{"compound": "bare Ir(111)", "system": "band of the Si-H stretch of SiH bonded to three Ir (one mode per cell) at the reacting site after the step SiH2Cl* → SiH2* + Cl* (earlier: SiH2Cl2 dissociates at its bond to Cl), 1.0 nm² cell", "method": "PBEsol", "remark": "one H had left the Si atom beforehand, which the equation doesn't show; the product may have lower forms", "avg. bond length (stretching bonds) [Å]": 1.498}
{"compound": "low-cristobalite SiO2(101) (single-silanol coverage: 4.9 nm⁻²)", "system": "band of the Si-O stretch of OH bonded to Hf and Si (one mode per cell) at the reacting site before the step O-HfCl3* + N2H4 → O-HfCl2(NHNH2)* + HCl (earlier: HfCl4 binds at O-H and loses Cl as HCl), computational cell 1.6 nm² in area", "method": "r²SCAN+rVV10", "avg. bond length (stretching bonds) [Å]": 1.675, "Cartesian spring constant between the bonded atoms along the internuclear axis [eV/Å²]": 18.7}
{"compound": "amorphous InGaZnO4 with 6.9 OH per nm²", "system": "band of the Si-H stretch of SiH2 bonded to two O (the higher in wavenumber of 2 such; one mode per cell) at the reacting site after the step O-H* + O-SiH2(NHtBu)* → (O)2SiH2* + tBuNH2 (earlier: SiH2(NHtBu)2 binds at O-H and loses NHtBu as tBuNH2), 1.2 nm² cell", "method": "r²SCAN+rVV10", "remark": "one small patch, and a learned potential made the glass; the product may have lower forms", "avg. bond length (stretching bonds) [Å]": 1.483, "Cartesian spring constant between the bonded atoms along the internuclear axis [eV/Å²]": 16.4}
{"compound": "O-covered W(110) (2×1, 0.5 ML, threefold hollows)", "system": "band of the antisymmetric W-O stretch of O bonded to Si and three W (the higher in wavenumber of 2 such; one mode per cell) at the reacting site after the step SiMe3(NMe2) → SiMe3* + NMe2*, computational cell 1.1 nm² in area", "method": "r²SCAN+rVV10", "remark": "the product may have lower forms", "avg. bond length (stretching bonds) [Å]": 2.143, "Cartesian spring constant between the bonded atoms along the internuclear axis [eV/Å²]": 7.4}
{"compound": "4H-SiC(0001), with one OH on each top Si atom", "system": "band of the O-H stretch of hydrogen-bonded OH bonded to Si (the highest in wavenumber of 3 such; one mode per cell) at the reacting site after the step O-H* + Hf(NMe2)4 → O-Hf(NMe2)3* + HNMe2, 1.0 nm² cell", "method": "rev-vdW-DF2", "remark": "an idealized termination; the product may have lower forms", "avg. bond length (stretching bonds) [Å]": 0.984}
{"compound": "clean p(2×2)-reconstructed Ge(100) surface with asymmetric dimers", "system": "band of the Hf-N stretch of N bonded to two C and Hf (one mode per cell) at the reacting site after the step Hf(NEtMe)4 → Hf(NEtMe)3* + NEtMe*, computational cell 1.3 nm² in area", "method": "PBEsol", "remark": "another conformer than in r2SCAN+rVV10; the product may have lower forms", "avg. bond length (stretching bonds) [Å]": 2.026}
{"compound": "β-Si3N4(0001) covered with NH2 (6.0 nm⁻²) and NH (6.0 nm⁻²)", "system": "band of the Ru-N stretch of NH bonded to Ru and Si (mixed with the skeletal bend at Si bonded to four N; one mode per cell) at the reacting site after the step N-H* + Ru(EtCp)(dmpd) → N-Ru(EtCp)* + Hdmpd (dmpd = 2,4-dimethylpentadienyl), computational cell 1.5 nm² in area", "method": "r²SCAN+rVV10", "remark": "the product may have lower forms", "avg. bond length (stretching bonds) [Å]": 1.938, "Cartesian spring constant between the bonded atoms along the internuclear axis [eV/Å²]": 14.0}
{"compound": "Ru(0001) with no preadsorbed species", "system": "band of the antisymmetric C-H stretch of CH2 bonded to C and Ru (one mode per cell) at the reacting site after the step Pt(MeCp)Me3 → C9H15Pt* + H* (Pt(MeCp)Me3 dissociates at a C-H bond of the ring's methyl), computational cell 1.0 nm² in area", "method": "rev-vdW-DF2", "remark": "the product may have lower forms", "avg. bond length (stretching bonds) [Å]": 1.099}
{"compound": "Au(111) with no preadsorbed species", "system": "band of the symmetric C-H stretch of CH3 bonded to N (2 modes per cell) at the reacting site after the step SiMe3(NMe2) → SiMe3* + NMe2*, computational cell 1.2 nm² in area", "method": "r²SCAN+rVV10", "remark": "the real surface's full reconstruction is left out; the product may have lower forms", "avg. bond length (stretching bonds) [Å]": 1.099, "Cartesian spring constant between the bonded atoms along the internuclear axis [eV/Å²]": 27.7}
{"compound": "α-Al2O3(0001) (hydroxylated, bridging OH: 15.3 nm⁻²)", "system": "band of the O-H stretch of hydrogen-bonded OH bonded to two Al (2 modes per cell) at the reacting site after the step O-SiMe3* + TiCl4 → O-TiCl3* + SiMe3Cl (earlier: SiMe3(NMe2) binds at O-H and loses NMe2 as HNMe2), computational cell 1.4 nm² in area", "method": "rev-vdW-DF2", "remark": "the product may have lower forms", "avg. bond length (stretching bonds) [Å]": 0.975}
{"compound": "hydroxylated (-111) face of monoclinic-phase HfO2 with singly coordinated OH at 2.3 nm⁻² and bridging OH at 2.3 nm⁻²", "system": "band of the Hf-O stretch of OH bonded to Al and Hf (one mode per cell) at the reacting site after the step O-H* + AlEt3 → O-AlEt2* + C2H6, computational cell 1.3 nm² in area", "method": "rev-vdW-DF2", "remark": "the product may have lower forms", "avg. bond length (stretching bonds) [Å]": 2.164}
{"compound": "Si(001)-2×1 surface without adsorbates", "system": "band of the Ge-H stretch of GeH2 bonded to Ge (one mode per cell) at the reacting site after the step Ge2H6(g) → Ge2H5* + H* (at the two atoms of one dimer (bare Ge and bare Ge)), computational cell 2.4 nm² in area", "method": "r²SCAN+rVV10", "remark": "the product may have lower forms", "avg. bond length (stretching bonds) [Å]": 1.534, "Cartesian spring constant between the bonded atoms along the internuclear axis [eV/Å²]": 15.5}